excess Sb atom in non-crystalline Ta₄N₅, largest-void insertion with ionic relaxation, mean of the per-site values by RPBE on r2SCAN geometries (remark: the same calculation in r2SCAN missed its lab check; a learned potential made the glass; an estimate, as the glass settled further at some sites; single hops understate the barrier to diffusion) => transition-state solution energy for the easiest hop, relative to bulk antimony 4.16 eV
vapor-phase conversion of SiH₂(OCH₃)₂ and AlH₃ into SiH₃OCH₃ and AlH₂(CH₃O) by exchange of ligands by ωB97M-V//ωB97X-D3(BJ) (remark: not checked against measurements; the saddle lies below the separated products) => ΔH‡(298 K) relative to separated reactants on the singlet surface -49.9 kJ mol⁻¹
adsorbate-free CoSi₂(111) cut to expose an intact Si-Co-Si sandwich layer, C atom (in a molecule with no bond to the surface; bonded to 3 H and C; one of 3 alike) of intact adsorbed GaEt3, θ = 0.91 nm⁻² by PBEsol ΔSCF on r2SCAN+rVV10 geometries (remark: its lab check passed, but had no case like this; at best metastable, as a reacted form is lower) => C 1s binding energy (referenced to the Fermi level, calibrated to one measured line) 283.52 eV
4H-SiC (P63mc), Ti on Si's site next to interstitial C, 4H polytype, charge -2, on the Si site with 4 C at 1.88 to 1.89 Å and the C site with 4 Si at 1.88 to 1.90 Å by r2SCAN => Q_C (Bader, single atom at r = 1.0 Å from the defect centre) -1.72 e, Q_C (Bader, single atom at r = 1.4 Å from the defect centre) -1.72 e, Q_C (Bader, single atom at r = 2.3 Å from the defect centre) -2.60 e, Q_Si (Bader, single atom at r = 2.3 Å from the defect centre) 2.79 e, Q_Si (Bader, single atom at r = 2.4 Å from the defect centre) 2.75 e, Q_C (Bader, single atom at r = 2.6 Å from the defect centre) -2.59 e
reaction Pt(CH2CHCH2)2* → Pt(CH2CHCH2)* + CH2CHCH2* on Si-terminated PtSi(011) (axes b < a < c) precovered with 5.7 I per nm², surface cell area 1.58 nm² by harmonic transition-state theory on optB88-vdW//rev-vdW-DF2 (remark: the same calculation in rev-vdW-DF2 missed its lab check on clean surfaces' barriers; the layer rearranges into a higher form than its reference, and a lower one may exist; may be too fast, as any rise to the separated fragments isn't counted) => log10 of the unblocked reaction probability per gas-surface encounter at 300 °C (no blocking by the layer) -2.0
a shorted capacitor of polar (Pca21) Hf0.5Zr0.5O2 (001) between RuAl(110) electrodes, 8 cation planes thick, ordered alloy, CsCl-type RuAl strained to fit the film, abrupt single-domain model, polarization counted from cubic fluorite, with 1 O added for each outermost cation at its top interface, polarized toward the top interface, at the interface that the polarization points toward by r2SCAN+rVV10 (remark: not checked against measurements; the film reconstructed here) => number of contacts from film O to electrode Al, normalized by interface area 13.9 per nm², minimum O(film)–Al(electrode) interatomic distance d_min 1.79 angstrom, interatomic distance averaged over O(film)···Al(electrode) contacts 1.89 angstrom, number of contacts from film O to electrode Ru, normalized by interface area 12.6 per nm², minimum O(film)–Ru(electrode) interatomic distance d_min 1.95 angstrom, interatomic distance averaged over O(film)···Ru(electrode) contacts 2.17 angstrom
a bilayer of GaSe-type GaInS2 (S-In-Ga-S from the bottom) on SnSe2 midway between AbC AccA and AbC BaaB stacking, sites lettered from the bottom, anions in capitals, strained to a common lattice by rev-vdW-DF2 (remark: not checked against measurements) => potential step (top vacuum minus bottom vacuum) 257.3 mV
tetragonal P4mm PbTiO₃(001) ferroelectric capacitor with Au(001) electrodes under short-circuit boundary conditions, 17 cation planes, terminated by PbO, fcc Au lattice-matched to the film, abrupt interfaces, single-domain polarization, planes counted from the negatively bound-charged (P-tail) interface by r2SCAN+rVV10 (remark: not checked against measurements; the electrode is strained by up to 5.7%) => Fermi-level density of states of cation layer 1 0.11 per eV per cation, Fermi-level density of states of cation layer 2 0.023 per eV per cation, Fermi-level density of states of cation layer 3 0.0038 per eV per cation, Fermi-level density of states of cation layer 4 0.0011 per eV per cation, Fermi-level density of states of cation layer 5 0.00012 per eV per cation, Fermi-level density of states of cation layer 6 6.2e-05 per eV per cation
interstitial O in amorphous In-Ga oxide (In:Ga = 1:5), charge 0, as a peroxide ion, with O bonded to Ga at 2.00 Å, Ga at 2.09 Å, and O bonded to Ga at 1.87 Å, Ga at 1.99 Å by r2SCAN (remark: a learned potential made the glass) => O–O bond length 1.466 angstrom, highest harmonic LVM wavenumber of the defect in a rigid host 900 cm⁻¹, mean atoms-in-molecules (AIM) charge of that oxygen -0.71 e
amorphous In-Ga-Zn oxide (In:Ga:Zn = 3:1:1), O atom (bonded to 1 In and 2 Ga; 2.55 Å from the defect) at interstitial H (charge -1; as H on metal; nearest metals In at 1.9 Å, In at 1.9 Å, Ga at 3.2 Å, Ga at 3.3 Å and Ga at 3.3 Å) by r2SCAN (remark: not checked against measurements; a learned potential made the glass; usually not the lowest form at this charge; without the cell's charged background, about 0.2 eV higher per unit of positive charge; with the core hole its sign may differ) => initial-state O 1s binding energy relative to the average for oxygen in the defect-free film -0.23 eV, initial-state ΔBE(O 1s) vs. the same atom without the defect -0.25 eV
the reaction Ru(cyclo[CCHCHCHCHCH])* → Ru* + cyclo[CCHCHCHCHCH]* on Al/Ru-terminated RuAl(110) by optB88-vdW//rev-vdW-DF2 (remark: this method puts whole depositions too far uphill; an adsorbate's ring lies on the surface, and has nearly left its metal) => ΔE of reaction with adsorbates at infinite separation 1.03 eV
Ta2AlC (P63/mmc), Pd migration by the interstitial mechanism by r2SCAN => local magnetic moment on Pd in the transition state 0 μ_B, relaxation volume ΔV_rel at the transition state 13.6 Å^3, closest Pd-Al contact in the saddle-point configuration 2.26 angstrom, closest Pd-Ta contact in the saddle-point configuration 2.58 angstrom
(-111)-oriented monoclinic HfO₂ after surface hydroxylation (2.3 × 10¹⁴ terminal and 2.3 × 10¹⁴ bridging OH groups/cm²), surface O atom (bonded to 2 Hf, and to Cu of the adsorbate; 0.7 Å below the adsorbate-free surface's top heavy atom) beside the adsorbed product of the step O-H* + Cu(hfac)(vtms) → O-Cu(vtms)* + Hhfac (vtms = vinyltrimethylsilane), θ = 0.76 nm⁻² by r2SCAN ΔSCF on r2SCAN+rVV10 geometries (remark: its lab check passed, but had no case like this; the product may have lower forms) => initial-state contribution to the O 1s core-level shift relative to the substrate peak -0.35 eV
boron nitride (F-43m), pair made of Be at the B position and Si at the B position (BeB–SiB), charge 0, Cs symmetry, atom: the defect's Be, with 4 N as neighbours by RPBE at r2SCAN's lattice => highest local vibrational mode (LVM) frequency with only this atom allowed to move 885 cm⁻¹
trimolybdenum silicide (Pm-3n), C in an interstitial position (Cᵢ), lowest-energy site, C coordinated by 1 Si and 1 Mo, C referenced to diamond by RPBE on rescaled r2SCAN geometries (remark: not checked against measurements) => solution energy E_sol excluding zero-point energy 3.35 eV
a-InGaZnO (In:Ga:Zn = 3:1:2), O atom (bonded to 3 In and 1 Ga; 3.69 Å from the defect) at interstitial H (charge -1; as a hydroxyl; nearest metals Ga at 2.6 Å, In at 2.7 Å, In at 2.7 Å, Zn at 2.8 Å and Zn at 2.8 Å) by r2SCAN (remark: not checked against measurements; a learned potential made the glass; metals trap two of the electrons, and in HSE06 such forms are almost never as stable as charge +1; includes a lasting rearrangement of the glass; without the cell's charged background, about 0.2 eV higher per unit of positive charge; with the core hole its sign may differ) => initial-state O 1s binding energy relative to the average for oxygen in the defect-free film 0.26 eV, initial-state ΔBE(O 1s) vs. the same atom without the defect -0.15 eV
reaction 11/3 Ni2Al3(s) + Ni(CO)4(g) → 4/3 Al2O3(s) + 25/3 NiAl(s) + 4 C(s) by RPBE//rev-vdW-DF2 (remark: this method missed its lab check, putting depositions too far uphill) => ΔE_elec of reaction -11.75 eV, Gibbs free energy change at 200 °C for gaseous reactants and products each at 1 bar -10.04 eV, Gibbs free energy change at 300 °C for gaseous reactants and products each at 1 bar -9.71 eV, Gibbs free energy change at 400 °C for gaseous reactants and products each at 1 bar -9.36 eV
La segregant at the Al-terminated Mo(110)/α-Al₂O₃(0001) coincidence interface, solute in place of Mo, 0.2 Å away from the interface plane, areal density one solute per 0.77 nm², 11:4 cell matching, rotation angle 7.1°, Al₂O₃ in-plane strains of 2.4% and -3.9% by r2SCAN (remark: not checked against measurements; an idealized interface, with no sites tried inside the Al2O3; the cell's two interfaces act on each other across the thin layer; an atom of the other material was displaced; the solute relaxes over 1 Å off that site) => solute segregation energy, referenced to a substitutional site in bulk Mo (negative values favour segregation) -4.76 eV
TiSi₂ grown by thermal ALD on Si-terminated C49 TiSi₂(021) (lattice axes ordered a < c < b) with the pulse sequence Ti(C₆H₆)₂ → SiHCl₃ → H₂, doses: 10 Pa for 2 s then 100 Pa for 10 s then 100 Pa for 10 s, with 5 s purges by a mean-field microkinetic model on RPBE//rev-vdW-DF2 (worse than guessing on published processes) (remark: this model missed its lab check; growth from the precursor alone may be false; the model has no sink for the precursor's carbon, so any that stays limits growth; some by-products' volatility is assumed; no growth of TiSi2; that may be false, as this functional puts deposition too far uphill) => net number of Si atoms deposited per unit area per cycle at 100 °C 0.00 atoms/nm², net number of Ti atoms deposited per unit area per cycle at 100 °C 0.00 atoms/nm², net number of Si atoms deposited per unit area per cycle at 200 °C 0.00 atoms/nm², net number of Ti atoms deposited per unit area per cycle at 200 °C 0.00 atoms/nm², net number of Si atoms deposited per unit area per cycle at 300 °C 0.00 atoms/nm², net number of Ti atoms deposited per unit area per cycle at 300 °C 0.00 atoms/nm²
Cl/Pd(111) with 3.8 Cl atoms nm⁻² adsorbed on the originally clean surface, 0.79 nm² surface cell by r2SCAN+rVV10 (remark: from a provisional projection; its electronic state is in doubt; r2SCAN+rVV10's magnetism here may be an artefact) => initial-state average ICOHP of the back bonds to Pd left unbroken, for surface Pd that gains 1 added Cl neighbours -0.91 eV, mean ICOHP per intact Pd–Pd back bond in the modified surface, surface Pd carrying 1 added Cl -0.85 eV
Cu (Fm-3m), cleavage through a sheet of Cr on Cu sites in the (100) plane, 3.92 Cr per nm² or 1 per 4 primitive cells of the plane, neutral cell, cut between atomic planes 1.79 Å apart by r2SCAN (remark: not checked against measurements) => ideal work of separation to form two relaxed surfaces 3.39 J/m^2
sapphire (alumina), pair made of Zn at the Al position and H in an interstitial position (Zn(Al)–Hᵢ), μ_tot(q = 0) = 0 μB, μ_tot(q = -1) = 1 μB, q = 0 in a metastable atomic configuration by r2SCAN (remark: one charge is never the lowest (negative U); such values missed their lab check) => lattice relaxation energy in charge state 0, starting from the relaxed structure of charge state -1 3.70 eV
W at the (221)[1-10] Σ9 STGB of fcc Rh, taking the place of rhodium atoms, 2.31 solute atoms per square nanometre by PBEsol + Landauer transport (remark: the same calculation in r2SCAN missed its lab check on pure metals' clean boundaries; may not be converged) => change in specific resistance relative to the clean grain boundary 0.103 fΩ m², areal resistance 0.510 fΩ m², mean electron reflection probability 53.4 %, area-normalised Landauer conductance, G/A 1.046 ×10¹⁵ S/m²
alpha-quartz silica (P3₂21), Te at the O position (TeO), charge +1, spin 1/2, about C1 symmetry, nucleus: O with 2 Si at 1.61 to 1.62 Å, 2.97 Å from the atom with the most spin by HSE06 => PAW-sphere p spin population of the atom 0.009 electrons
Ni₆₀Al₁₅O₂₅ (amorphous), melt-quenched, parallel starting moments, static atoms, Mott two-current combination by LDA + Kubo-Greenwood on PBEsol geometries (remark: the same calculation in PBEsol missed its lab check on glasses; spin mixing could raise it; its elements have begun to separate, so it may depend on the cell's size; a learned potential made the glass) => resistivity at 0 K 203 uOhm cm
non-crystalline Ga-Zn oxide of metal composition Ga:Zn = 1:1, O atom (of a hydroxyl; neighbours Zn at 1.99 Å (which has 4 O), Zn at 2.01 Å (4 O), Zn at 2.04 Å (4 O); H at 1.028 Å; 1.03 Å from the defect) at interstitial H (charge -1; as a hydroxyl; nearest metals Zn at 2.2 Å, Zn at 2.3 Å, Zn at 2.4 Å, Zn at 2.5 Å and Zn at 2.8 Å) by HSE06 on r2SCAN geometries (remark: such values missed their lab check; a learned potential made the glass; metals trap two of the electrons; includes a lasting rearrangement of the glass) => ¹⁷O quadrupole coupling constant (C_Q) -2.80 MHz, electric-field-gradient (EFG) asymmetry η 0.89
oxygen vacancy with incorporated hydrogen near the interface between amorphous HfO₂ and the amorphous Al₂O₃ beneath it, a-Al₂O₃ side of interface 1, d = 0.9 Å by HSE06 (remark: one site in one model; shallow levels aren't counted; the passivant doesn't stay bonded at the defect; a nearby site is lower; a lower state of another sort isn't counted; includes a wider rearrangement of the stack; its depth differs with its charge) => thermodynamically stable charge state with E_F at the valence band maximum of amorphous HfO₂ 3 e, equilibrium charge state at E_F = E_C in a-HfO₂ -1 e
NH₂/H-terminated Si(100)-(2×1) (one of each per dimer, all NH₂ on one side of the row), etch step (*Si)2(*SiH)Si(NH2) + HF(g) + HF(g) → (*Si)(*SiH)SiF(NH2) + *SiH + HF(g) (HF breaking the Si-Si back bond, with a second HF as the proton's relay), 1.18 nm² surface cell by rev-vdW-DF2//r2SCAN+rVV10 (remark: r2SCAN+rVV10 missed its lab check on barriers; a higher saddle may lie on the way; a lower path may exist; the relay never takes the proton) => E_a (from the adsorbed state) 2.05 eV, E(TS) − E(separated reactants) 0.42 eV, energy barrier for the reverse reaction, starting from an intermediate 1.46 eV
near-interface oxygen vacancy in a-La₂O₃/a-HfO₂, 1.2 Å from interface 2 in a-HfO₂, coordinated by 3 Hf and 1 La by HSE06 (remark: one site in one model; a metastable level; the glass itself may hold the carrier; a lower structure may be missing; this method missed its lab check; includes rebonding) => Franck–Condon (vertical) transition level from charge +1 to +2, above E_v of a-La₂O₃ 2.53 eV, reorganization energy in the final charge state, q = +1 → +2 1.58 eV, 1D configuration coordinate offset ΔQ, charge states +2/+1 11.6 amu^½ Å
wurtzite cadmium selenide, Pd at the Cd position (PdCd) by r2SCAN+rVV10 with HSE06 band edges (remark: spin-orbit coupling matters here, and is left out; less sure for a partly filled d or f shell) => (+/0) defect level above the top of the valence band 0.45 eV, (+/0) defect level below the bottom of the conduction band 1.13 eV, (0/−) defect level above the top of the valence band 1.28 eV, (0/−) defect level below the bottom of the conduction band 0.30 eV
Au(111) (clean surface), surface Au atom (bonded to 9 Au, and to Si of the adsorbate; 0.2 Å above the adsorbate-free surface's top heavy atom) beside the adsorbed product of the step SiMe3(NMe2) → SiMe3* + NMe2*, θ = 0.86 nm⁻² by r2SCAN ΔSCF on r2SCAN+rVV10 geometries (remark: its lab check passed, but had no case like this; the real surface's full reconstruction is left out; the product may have lower forms) => Au 4f7/2 binding energy (referenced to the Fermi level, calibrated to one measured line) 84.19 eV, Au 4f7/2 relative binding energy (substrate line set to zero) 0.25 eV, initial-state contribution to the Au 4f7/2 core-level shift relative to the substrate peak 0.42 eV, Au 4f7/2 final-state shift vs. the substrate line -0.17 eV
gaseous ScCl3(NMe3), name: trichloro(trimethylamine)scandium by binary-encounter-Bethe (BEB) theory on G0W0 levels//ωB97X-D3(BJ) (remark: not checked against measurements) => σ_max (total electron-impact ionization) 24.7 Å², energy of the electron-impact ionisation cross-section maximum 72 eV